Simulation summary

HISS gives Fe substituting for In near the a-HfO2/a-In3GaZn2O8 interface (0.7 Å into the amorphous In3GaZn2O8 from interface 2, at a site bonded to 6 O, Fermi level at the VBM of amorphous In3GaZn2O8, against bcc Fe and tetragonal In) (remark: one site in one model; includes a wider rearrangement of the stack; not converged with the cell's size; a hybrid's energy for a metal is a doubtful reference; not checked against measurements) an E_form(q = +2) of -1.49 eV. r2SCAN+rVV10//rev-vdW-DF2 predicts that SiHI2 adsorbed on Ru/Si-terminated CsCl-type RuSi(110) precovered with 16.5 Ru per nm² (0.97 nm² cell) (remark: the same calculation in rev-vdW-DF2 missed its lab check on clean surfaces; the program warned about an electronic state; an adsorbed state may be short-lived) has a ΔE_form with HI, SiH4 and H2 gases as the energy reference of -3.65 eV and a shift in adsorption energy vs. the clean surface (positive if weaker) of -0.01 eV. r2SCAN+rVV10//rev-vdW-DF2 gives atomic H adsorbed on Al/Sc-terminated Al3Sc(111) precovered with 2.5 Me-amd per nm² (2.03 nm² cell, Me-amd: N,N'-dimethylacetamidinate) (remark: the same calculation in rev-vdW-DF2 missed its lab check on clean surfaces) a formation energy E_f with respect to gaseous H2 of -0.43 eV. r2SCAN gives N at the O site near the SiO2-on-GaN polar-face interfaces (6.0 Å into the amorphous SiO2 from interface 2, the N face, (000-1), of GaN against SiO2, at a site bonded to 2 Si, Fermi level at the VBM of GaN, against N2 molecules and O2 molecules) (remark: one site in one model; not checked against measurements) an E_form(q = +1) of 5.19 eV, an E_form(q = 0) of 5.10 eV and an E_form(q = -1) of 7.37 eV. HSE06 gives C on Si's site near the interface of nitrided SiO2 on the polar faces of 4H-SiC (3.9 Å into the 4H-SiC from interface 2, the C face, (000-1), of 4H-SiC against nitrided SiO2, at a site bonded to 4 C, Fermi level at the VBM of 4H-SiC, against graphite and Si) (remark: one site in one model; not checked against measurements) an E_form(q = +1) of 4.28 eV, an E_form(q = 0) of 4.01 eV, an E_form(q = -1) of 7.72 eV and an E_form(q = -2) of 10.74 eV. rev-vdW-DF2 predicts that CH2OH adsorbed on Al-terminated NiAl(100) (remark: this method missed its lab check) has a ΔE_form with CH4, H2O and H2 gases as the energy reference of 0.03 eV. HISS predicts that interstitial H near the SiO2/Si(001) interface under 1.5% biaxial tensile strain (1.2 Å into the amorphous SiO2 from interface 1, bonded to 1 Si at charge +1, bonded to 1 H at charge -1, Fermi level at the VBM of Si, against H2 molecules) (remark: one site in one model; its rebonding leaves an atom further out short of a bond; the H stays a proton, with its electrons on the stack's own atoms; not checked against measurements) has an E_form(q = 0) of 1.21 eV. HSE06 predicts that interstitial O in amorphous In-Ga-Zn oxide (In:Ga:Zn = 1:2:1) (at a site where it rests at charge 0 as a peroxide ion, with O bonded to Ga at 1.93 Å, Zn at 1.99 Å, and O bonded to Ga at 1.84 Å, Fermi level at the conduction band minimum, against ½O2) (remark: a learned potential made the glass; not checked against measurements, and a related check on crystals missed; a single hole may be bound too weakly; one site in one model) has an E_form, charge state -1 of 0.02 eV.